| Crystal | Space group | System | Functional | Remark | Result |
|---|---|---|---|---|---|
| clean m-HfO2(001) | - | C atom (bonded to O and Co, and to O of the surface; one of 2 alike) of intact adsorbed CoCp(CO)2, coverage = 0.95/nm2 | r²SCAN on r²SCAN+rVV10 geometries | the surface is metastable, as it has a lower form; a bond of the surface opens; less sure, as electrons probably drifted into a level that the hole pulls down | Bader charge on C in the core-hole state, including the charge of the hole 0.28 e; Bader electrons gained by the adsorbate upon core-hole creation (overestimates the charge transfer) 0.80 |
| a 3-atom Pd cluster on monolayer 1T-PtSe2 | - | lowest form found, unreacted with the surface | rev-vdW-DF2 | the same calculation in r2SCAN+rVV10 missed its lab check; a much lower form may have been missed; rests on an intact structure that is metastable against reacting with the surface; the heaped form may be barely stable, or a saddle | Eb = [n E_adatom/slab − E_cluster/slab − (n − 1) E_slab]/n 0.21 eV; E_(N−1) + E1 − EN (adsorbed clusters and isolated adatom) 0.46 eV; energy per atom relative to the bulk metal 1.35 eV; Eb = (E_slab + n E_atom − E_cluster/slab)/n 2.67 eV |
| Al(CH3CH(CH2)CH3)2Cp adsorbed on Al/Cu-terminated η2-CuAl(001) (axes b < c < a) | - | - | optB88-vdW//rev-vdW-DF2 | the same calculation in rev-vdW-DF2 missed its lab check on binding energies; an adsorbate's ring lies on the surface, and has nearly left its metal | harmonic Gibbs free energy of adsorption at 10 Pa and 200 °C -0.37 eV; harmonic Gibbs free energy of adsorption at 10 Pa and 300 °C -0.03 eV; harmonic Gibbs free energy of adsorption at 10 Pa and 400 °C 0.31 eV |
| In-Ga-Zn oxide (amorphous, 5:1:6 metal atomic ratio) | - | O atom (bonded to 1 In and 2 Zn; 3.62 Å from the defect) at an O vacancy holding two H (charge +2; as one H on metal and a hydroxyl; the missing O was bonded to 1 In and 2 Zn; nearest metals Zn at 1.9 Å, Zn at 2.0 Å, In at 2.2 Å, Zn at 2.7 Å and Zn at 3.1 Å) | LAK on r²SCAN geometries | such values missed their lab check; a learned potential made the glass | nuclear quadrupole coupling constant C_Q of ¹⁷O 3.90 MHz |
| HZO | #7 | Ga-Ga pair (Ga_Hf–Ga_Hf), polar orthorhombic phase, Hf and Zr in alternate (001) planes, charge -1, spin 1/2, about C1 symmetry, nucleus: O with 1 Ga at 1.90 Å, 1 Zr at 2.16 Å and 1 Hf at 2.23 Å, 2.88 Å from the atom with the most spin | r²SCAN on HSE06 geometries | this charge is never the stable one | CQ(¹⁷O) -3.85 MHz; Voronoi spin population of the atom 0.035 electrons |
| the intermediate in the aqueous cleavage of the Si-O bond of Si(CH3)(OH)2-OSiH3 (a cluster model of a low-k organosilicate) by HF2⁻ | - | 1 further explicit water, etchant at 1 mol/L, associative path; at this point: adduct | B3LYP-D4/C-PCM | - | Si–O(leaving group) distance 1.836 Å; length of the new Si-F bond 1.761 Å; entering group–reaction centre–leaving group bond angle 174 ° |
| adsorbed Mg monomer on TiN(111) precovered with one monolayer of O in the positions of the next N atoms | - | non-reacted adsorption configuration | r²SCAN+rVV10 | this method missed its lab check; an idealized termination | single-atom adsorption strength relative to the gas-phase atom (higher = more strongly bound) 2.77 eV |
| silicon carbide | #216 | O_C at the C core of the 30° Shockley partial dislocation, Burgers vector 1/6⟨112⟩, line along ⟨110⟩, glide plane (111), core structure: glide set, with its core atoms paired along the line, one defect per 12.3 Å of line | DFT-r2SCAN | - | shortest interatomic distance to O at the core in charge state +1 1.81 Å; Löwdin Q(O), core site, charge state +1 -0.72 e; Hirshfeld μ(O), core site, charge state +1 0.01 Bohr magnetons; lowest-energy site to core center distance (q = +1) 0.6 Å; excess Voronoi volume, in the undecorated dislocation core, of the lowest-energy site for defect charge +1 -4.2 % |